Calculated properties

With B3LYP-D4/C-PCM, we obtain for TS2 (aqueous Si–O cleavage by HF₂⁻, SiF₃-OSiH₃ cluster model of SiO₂) (4 further explicit waters, etchant at 1 mol/L, associative path; at this point: Si-F forms and 3 H transfers) a d(Si–O) for the bond to the leaving group of 1.701 Å, an unsigned wavenumber of the imaginary mode of 65 cm-1, an incipient Si–F bond length of 2.451 Å and a bond angle between the attacking and departing groups of 81 deg.
Calculations on the fourth transition state in the aqueous cleavage of the Si-O bond of SiF3-OAl(OH)2(H2O) (a cluster model of a silicate of Al) by water (helped by H3PO4) (3 further explicit waters, etchant at 1 mol/L, associative path; at this point: Si-O breaks) with B3LYP-D4/C-PCM yield a d(Si–O) for the bond to the leaving group of 2.402 Å and an unsigned wavenumber of the imaginary mode of 71 cm-1.
With B3LYP-D4/C-PCM, we obtain for the first intermediate in the aqueous cleavage of the Si-O bond of Si(OH)3-OH by water (helped by F⁻) (3 further explicit waters, etchant at 1 mol/L, associative path; at this point: adduct) a d(Si–O) for the bond to the leaving group of 1.690 Å.
Calculations on the first transition state in the aqueous cleavage of the Si-O bond of Si(NH2)3-OSiH3 (a cluster model of silicon oxynitride) by HF with H3PO4 (3 further explicit waters, etchant at 1 mol/L, its parts already together, associative path; at this point: Si-F forms and H transfer) with B3LYP-D4/C-PCM yield a d(Si–O) for the bond to the leaving group of 1.642 Å, an unsigned wavenumber of the imaginary mode of 129 cm-1, an incipient Si–F bond length of 2.454 Å and a bond angle between the attacking and departing groups of 175 deg.
Calculations on the intermediate in the aqueous cleavage of the Si-O bond of Si(OSiH3)2(O⁻)-OSiH3 (a cluster model of SiO2 in an alkali) by HF (3 further explicit waters, etchant at 1 mol/L, associative path; at this point: adduct) with B3LYP-D4/C-PCM yield a d(Si–O) for the bond to the leaving group of 1.766 Å, a length of the new Si-F bond of 1.744 Å and an angle between the newly formed bond and the leaving-group bond of 178 deg.
Calculations on intermediate 2 of the F⁻-induced Si-O bond cleavage of Si(OH)F₂-OSiH₃, a cluster model of SiO₂, in water (4 further explicit waters, etchant at 1 mol/L, associative path; at this point: adduct) with B3LYP-D4/C-PCM yield a d(Si–O) for the bond to the leaving group of 1.741 Å.
With B3LYP-D4/C-PCM, we obtain for the first intermediate in the aqueous cleavage of the Si-O bond of Si(OH)2-O in the ring Si(OH)2O(SiH2O)2 (a cluster model of strained SiO2) by HF with HCl (3 further explicit waters, etchant at 1 mol/L, its parts already together, associative path; at this point: adduct) a d(Si–O) for the bond to the leaving group of 1.658 Å, a length of the new Si-F bond of 1.662 Å and an angle between the newly formed bond and the leaving-group bond of 96 deg.
Calculations on the first TS for hydrolysing the Si-O bond of the Si(OSiH₃)F₂-OSiH₃ cluster, a model of SiO₂, in acid with H₃O⁺ in water (2 further explicit waters, etchant at 1 mol/L, associative path; at this point: Si-O forms) with B3LYP-D4/C-PCM yield a d(Si–O) for the bond to the leaving group of 1.640 Å, an unsigned wavenumber of the imaginary mode of 150 cm-1, an incipient Si–O bond length of 2.314 Å and a bond angle between the attacking and departing groups of 83 deg.
Calculations on the intermediate in the aqueous cleavage of the Si-O bond of Si-OH at a corner of the cube Si8O12, whose other corners bear H (a cluster model of SiO2) by OH⁻ (3 further explicit waters, etchant at 1 mol/L, associative path; at this point: adduct) with B3LYP-D4/C-PCM yield a d(Si–O) for the bond to the leaving group of 1.692 Å.
Calculations on the intermediate in the aqueous cleavage of the Si-O bond of Si(CH3)2(OH)-OSi(OH)3 (a cluster model of a low-k organosilicate) by water (helped by NH3) (3 further explicit waters, etchant at 1 mol/L, associative path; at this point: adduct) with B3LYP-D4/C-PCM yield a d(Si–O) for the bond to the leaving group of 1.680 Å.
Calculations on the third intermediate in the aqueous cleavage of the Si-O bond of SiF3-OTi(OH)3 (a cluster model of a silicate of Ti) by HF (3 further explicit waters, etchant at 1 mol/L, associative path; at this point: adduct) with B3LYP-D4/C-PCM yield a d(Si–O) for the bond to the leaving group of 1.809 Å.
With B3LYP-D4/C-PCM, we obtain for the third transition state in the aqueous cleavage of the Si-O bond of Si(OH)F2-OH by H2F3⁻ (3 further explicit waters, etchant at 1 mol/L, associative path; at this point: Si-O breaks) a d(Si–O) for the bond to the leaving group of 3.059 Å and an unsigned wavenumber of the imaginary mode of 35 cm-1.